gas-phase reaction Co(CO)2(NO)(PMe3) → Co(CO)2(NO) + PMe3
functional: r²SCAN-D4//PBE0-D3(BJ)
remark: this method missed its lab check; the functionals disagree widely; the program warned about an electronic state
ΔH_diss(298 K) of the bond: 211.7 kJ/mol

gas-phase reaction SiH3(OMe) → SiH2(OMe) + H
functional: r²SCAN-D4//PBE0-D3(BJ)
ΔH_diss(298 K) of the bond: 367.2 kJ/mol